DFT results

Calculations on AlGa4NP4 in R3m with HSE06 yield a mean electron effective mass of 0.18 electron masses.

With HSE06, we obtain for H₄Hg₂N₂BrCl in Pmm2 ((001) biaxial strain, ε = -1.2%) a mean electron effective mass of 0.49 electron masses.

Calculations on Pb₃Zn₃S₂Se₄ in P3m1 with PBEsol yield a mean electron effective mass of 0.75 electron masses.

Calculations on Cu2SO4 in P2/c with r2SCAN yield a mean electron effective mass of 0.70 electron masses.

Calculations on BaPbMnO₄ in Fmm2 (constrained to the BaCaMnO₄ lattice) with r2SCAN (remark: doubtful) yield a mean electron effective mass of 0.43 electron masses.

Calculations on Ca₂ZrPdO₆ in Fm3̄m with PBEsol (remark: doubtful) yield a mean electron effective mass of 0.38 electron masses.

Calculations on K₂CaPbI₆ in Fm3̄m with LDA yield a mean electron effective mass of 0.32 electron masses.

With TASK, we obtain for B6NP5 in Pmm2 (-1.5% biaxial strain in the (001) plane) (remark: doubtful) a mean electron effective mass of 0.40 electron masses.

With LDA, we obtain for InScCl₆ in C2 (remark: doubtful) a mean electron effective mass of 1.14 electron masses.

With r2SCAN+D3(BJ), we obtain for C₂₂H₁₂N₂O₂S in P1̄ (under 1 GPa) (remark: doubtful) a mean electron effective mass of 4.30 electron masses.

Calculations on SrAg₂GeS₄ in Pmn2₁ ((100) biaxial strain, ε = +1.5%) with PBEsol yield a mean electron effective mass of 0.20 electron masses.

With r2SCAN, we obtain for SNF3 in Pnma a mean electron effective mass of 0.81 electron masses.

With r2SCAN, we obtain for HfZr3SnO10 in R3m a mean electron effective mass of 2.17 electron masses.

Calculations on CdI2-type SiS₂ in P3̄m1 ([0001]–[112̄0] shear strain: +6.75%) with HSE06+D3 yield a mean electron effective mass of 0.37 electron masses.

With TASK, we obtain for Si2C3 in C2/m (-1% uniaxial strain along [100]) a mean electron effective mass of 0.54 electron masses.

With HSEsol+SOC, we obtain for Ba₂Si₃O₈ in P2₁ ((001) biaxial strain, ε = +1.5%) a mean electron effective mass of 0.46 electron masses.